We ran MACE-MPA-0 (machine-learned potential) on ordered Ta₀.₅Nb₀.₅ (No. 129) and found that its lowest zone-centre optic mode frequency (negative when imaginary) is 31.34 cm-1.